According to SevenNet-0 (machine-learned potential), Co3In2 (P-3m1) (remark: not the ground state) has an enthalpy of formation of 0.2 eV/atom.

In experiments on ZnSe (F-43m), the formation enthalpy is -163 kJ/mol (298 K). According to PET-MAD-S 1.6+D3(BJ) (machine-learned potential), hexagonal ZnSe has an enthalpy of formation of -0.9 eV/atom.